First-principles data

neutral B atom interacting with a neutral Br atom in vacuum, lowest electronic state found, relative to the separate atoms by scalar-relativistic r2SCAN (remark: not checked against measurements) => interaction energy (1.5 Å apart) -2.078 eV, interaction energy (1.6 Å apart) -3.451 eV
neutral Mg atom interacting with a neutral Pt atom in vacuum, lowest electronic state found, relative to the separate atoms by scalar-relativistic r2SCAN (remark: not checked against measurements; lacks spin-orbit coupling, which matters here) => interaction energy (1.5 Å apart) 9.879 eV, interaction energy (1.6 Å apart) 5.316 eV, interaction energy (1.8 Å apart) 0.349 eV, interaction energy (2 Å apart) -1.647 eV, interaction energy (2.2 Å apart) -2.246 eV
an isolated pair of neutral V and Sb atoms, lowest electronic state found, relative to the separate atoms by scalar-relativistic CCSD(T) (remark: not checked against measurements) => interaction energy (0.7 Å apart) 615.0 eV, interaction energy (0.8 Å apart) 381.2 eV, interaction energy (0.9 Å apart) 249.1 eV, interaction energy (1 Å apart) 166.9 eV, interaction energy (1.1 Å apart) 111.7 eV, interaction energy (1.2 Å apart) 73.91 eV
an isolated pair of neutral Li and Cl atoms, lowest electronic state found, relative to the separate atoms by scalar-relativistic r2SCAN (remark: not checked against measurements) => interaction energy (1.2 Å apart) 6.479 eV, interaction energy (1.3 Å apart) 2.485 eV, interaction energy (1.4 Å apart) -0.270 eV, interaction energy (1.5 Å apart) -2.121 eV
neutral Cr atom interacting with a neutral Mo atom in vacuum, lowest electronic state found, relative to the separate atoms by scalar-relativistic MP2 (remark: not checked against measurements; far from CCSD(T), as second order isn't enough) => interaction energy (1.8 Å apart) 0.504 eV
neutral Re atom interacting with a neutral Pt atom in vacuum, lowest electronic state found, relative to the separate atoms by scalar-relativistic CCSD(T) (remark: not checked against measurements) => interaction energy (0.45 Å apart) 7687.5 eV, interaction energy (0.5 Å apart) 5386.4 eV, interaction energy (1 Å apart) 306.3 eV
neutral Tc atom interacting with a neutral Hg atom in vacuum, lowest electronic state found, relative to the separate atoms by scalar-relativistic ωB97M-V (remark: not checked against measurements) => interaction energy (0.9 Å apart) 441.8 eV, interaction energy (1 Å apart) 273.9 eV, interaction energy (1.1 Å apart) 174.3 eV, interaction energy (1.2 Å apart) 113.5 eV, interaction energy (1.3 Å apart) 75.38 eV, interaction energy (1.4 Å apart) 50.87 eV
neutral Sb atom interacting with a neutral Re atom in vacuum, lowest electronic state found, relative to the separate atoms by scalar-relativistic Hartree-Fock (remark: not checked against measurements) => interaction energy (0.4 Å apart) 8351.8 eV, interaction energy (0.45 Å apart) 5780.2 eV, interaction energy (0.5 Å apart) 4133.2 eV, interaction energy (0.6 Å apart) 2269.4 eV, interaction energy (0.7 Å apart) 1303.9 eV, interaction energy (0.8 Å apart) 771.4 eV
neutral N atom interacting with a neutral K atom in vacuum, lowest electronic state found, relative to the separate atoms by scalar-relativistic PBE0 (remark: not checked against measurements) => interaction energy (1.4 Å apart) 4.143 eV, interaction energy (1.5 Å apart) 2.970 eV, interaction energy (1.6 Å apart) 2.184 eV, interaction energy (1.8 Å apart) 0.514 eV, interaction energy (2 Å apart) -0.561 eV, interaction energy (2.2 Å apart) -0.951 eV
an isolated pair of neutral He and Mg atoms, lowest electronic state found, relative to the separate atoms by scalar-relativistic PBE0 (remark: not checked against measurements) => interaction energy (3.25 Å apart) 0.033 eV
neutral Nb atom interacting with a neutral Te atom in vacuum, lowest electronic state found, relative to the separate atoms by scalar-relativistic MP2 (remark: not checked against measurements) => interaction energy (0.8 Å apart) 614.0 eV, interaction energy (0.9 Å apart) 385.6 eV, interaction energy (1 Å apart) 252.5 eV, interaction energy (1.1 Å apart) 169.0 eV, interaction energy (1.2 Å apart) 113.7 eV, interaction energy (1.3 Å apart) 76.66 eV
neutral N atom interacting with a neutral I atom in vacuum, lowest electronic state found, relative to the separate atoms by scalar-relativistic r2SCAN (remark: not checked against measurements) => interaction energy (1.8 Å apart) -1.904 eV, interaction energy (2 Å apart) -2.214 eV
neutral Co atom interacting with a neutral Cs atom in vacuum, lowest electronic state found, relative to the separate atoms by scalar-relativistic ωB97M-V (remark: not checked against measurements) => interaction energy (0.3 Å apart) 9049.0 eV, interaction energy (0.35 Å apart) 6085.0 eV, interaction energy (0.4 Å apart) 4269.8 eV, interaction energy (0.45 Å apart) 3036.6 eV, interaction energy (0.5 Å apart) 2164.9 eV, interaction energy (0.6 Å apart) 1173.0 eV
an isolated pair of neutral S and Ga atoms, lowest electronic state found, relative to the separate atoms by scalar-relativistic Hartree-Fock (remark: not checked against measurements) => interaction energy (0.2 Å apart) 9376.2 eV, interaction energy (0.25 Å apart) 5845.1 eV, interaction energy (0.3 Å apart) 3780.5 eV, interaction energy (0.35 Å apart) 2543.2 eV, interaction energy (0.4 Å apart) 1785.0 eV, interaction energy (0.45 Å apart) 1302.6 eV
neutral Kr atom interacting with a neutral Bi atom in vacuum, lowest electronic state found, relative to the separate atoms by scalar-relativistic LDA (remark: not checked against measurements; lacks spin-orbit coupling, which matters here) => interaction energy (1.1 Å apart) 181.8 eV, interaction energy (1.2 Å apart) 122.5 eV, interaction energy (1.3 Å apart) 83.98 eV, interaction energy (1.4 Å apart) 58.08 eV, interaction energy (1.5 Å apart) 40.33 eV, interaction energy (1.6 Å apart) 28.05 eV
neutral Co atom interacting with a neutral Cu atom in vacuum, lowest electronic state found, relative to the separate atoms by scalar-relativistic LDA (remark: not checked against measurements) => interaction energy (0.25 Å apart) 8280.2 eV, interaction energy (0.3 Å apart) 5353.4 eV, interaction energy (0.35 Å apart) 3658.3 eV, interaction energy (0.4 Å apart) 2520.2 eV, interaction energy (0.45 Å apart) 1720.4 eV, interaction energy (0.5 Å apart) 1200.7 eV
neutral C atom interacting with a neutral Ne atom in vacuum, lowest electronic state found, relative to the separate atoms by scalar-relativistic CCSD(T) (remark: not checked against measurements) => interaction energy (1.3 Å apart) 3.743 eV, interaction energy (1.4 Å apart) 2.678 eV, interaction energy (1.5 Å apart) 1.918 eV, interaction energy (1.6 Å apart) 1.364 eV, interaction energy (1.8 Å apart) 0.666 eV, interaction energy (2 Å apart) 0.306 eV
neutral Sr atom interacting with a neutral Tl atom in vacuum, lowest electronic state found, relative to the separate atoms by scalar-relativistic MP2 (remark: not checked against measurements; lacks spin-orbit coupling, which matters here) => interaction energy (1.8 Å apart) 14.30 eV, interaction energy (2 Å apart) 7.301 eV, interaction energy (2.2 Å apart) 3.626 eV, interaction energy (2.4 Å apart) 1.706 eV, interaction energy (2.6 Å apart) 0.758 eV, interaction energy (2.8 Å apart) 0.355 eV
neutral Sn atom interacting with a neutral Ta atom in vacuum, lowest electronic state found, relative to the separate atoms by scalar-relativistic MP2 (remark: not checked against measurements; lacks spin-orbit coupling, which matters here) => interaction energy (2 Å apart) 1.307 eV, interaction energy (2.2 Å apart) -1.137 eV, interaction energy (2.4 Å apart) -1.466 eV
system of two uncharged Cd atoms in free space, lowest electronic state found, relative to the separate atoms by scalar-relativistic Hartree-Fock (remark: not checked against measurements) => interaction energy (2.4 Å apart) 1.655 eV, interaction energy (2.6 Å apart) 0.980 eV, interaction energy (2.8 Å apart) 0.624 eV, interaction energy (3 Å apart) 0.399 eV
neutral N atom interacting with a neutral Pd atom in vacuum, lowest electronic state found, relative to the separate atoms by scalar-relativistic LDA (remark: not checked against measurements) => interaction energy (0.15 Å apart) 10545.5 eV, interaction energy (0.2 Å apart) 6176.5 eV, interaction energy (0.25 Å apart) 3861.4 eV, interaction energy (0.3 Å apart) 2517.7 eV, interaction energy (0.35 Å apart) 1711.6 eV, interaction energy (0.4 Å apart) 1210.4 eV
an isolated pair of neutral Si and Re atoms, lowest electronic state found, relative to the separate atoms by scalar-relativistic ωB97M-V (remark: not checked against measurements) => interaction energy (0.25 Å apart) 9799.9 eV, interaction energy (0.3 Å apart) 6239.9 eV, interaction energy (0.35 Å apart) 4180.2 eV, interaction energy (0.4 Å apart) 2908.8 eV, interaction energy (0.45 Å apart) 2069.0 eV, interaction energy (0.5 Å apart) 1491.3 eV
neutral H atom interacting with a neutral Mg atom in vacuum, lowest electronic state found, relative to the separate atoms by scalar-relativistic MP2 (remark: not checked against measurements) => interaction energy (0.05 Å apart) 2541.4 eV, interaction energy (0.07 Å apart) 1641.3 eV, interaction energy (0.1 Å apart) 997.8 eV, interaction energy (0.125 Å apart) 710.9 eV, interaction energy (0.15 Å apart) 527.1 eV, interaction energy (0.2 Å apart) 312.8 eV
an isolated pair of neutral Cl and Ta atoms, lowest electronic state found, relative to the separate atoms by scalar-relativistic LDA (remark: not checked against measurements; lacks spin-orbit coupling, which matters here) => interaction energy (1 Å apart) 126.1 eV, interaction energy (1.1 Å apart) 80.79 eV, interaction energy (1.2 Å apart) 50.82 eV, interaction energy (1.3 Å apart) 30.94 eV, interaction energy (1.4 Å apart) 17.89 eV, interaction energy (1.5 Å apart) 9.207 eV